| formula | system | functional | remark | largest wavenumber from the one-atom partial Hessian (rest of the lattice frozen) [cm^-1] | Einstein-oscillator wavenumber ν̃_E for one atom vibrating along its second-stiffest axis in an otherwise rigid lattice [cm^-1] | Einstein wavenumber along the softest principal axis (all other atoms fixed) [cm^-1] |
|---|---|---|---|---|---|---|
| Si (elemental silicon) | Te-Cl pair (Te_Si–Cl_i), charge +1, C1 but nearly Cs symmetry, atom: the defect's Cl, with 1 Si and 1 Te as neighbours | r2SCAN | may depend on the cell's size and k-points | 412 | 143 | 56 |